DFT results

We ran EAM (force field) on Ta₂Fe₃Ni [R3̄m] and found that its elastic constant C44 is 84.33 GPa, its Poisson's ratio (Hill average) is 0.319, its longitudinal speed of sound in a polycrystal is 5.102 km/s, its transverse speed of sound in a polycrystal is 2.631 km/s and its elastic Debye temperature is 373.4 K. We ran Stillinger-Weber (force field) on CdZn₂HgSeTe₃ [Cm] (-1% biaxial strain parallel to (001)) and found that its lowest optical phonon at the zone centre (negative if imaginary) is 58.37 cm⁻¹.